DFT results

bare Cu(111) versus methylated amorphous SiO2 (a model of SiOCH), with 2.8 Si-CH3 and 1.4 OH per nm², initial uptake of bis(hexafluoroacetylacetonato)copper with no inhibitor, precursor at 10 Pa by transition-state theory on r2SCAN+rVV10 (no better than guessing on published processes) (remark: this method missed its lab check on sticking probabilities; first steps on ideal surfaces, not a film's selectivity; one patch of a glass that a learned potential made; the slab may have a lower form; this approach missed its lab check on selectivity; uptake on Cu(111) may be too high) → log10 uptake rate on Cu(111) minus log10 uptake rate on SiOCH at 150 °C 7.5, log10 uptake rate on Cu(111) minus log10 uptake rate on SiOCH at 250 °C 7.3, log10 uptake rate on Cu(111) minus log10 uptake rate on SiOCH at 350 °C 6.6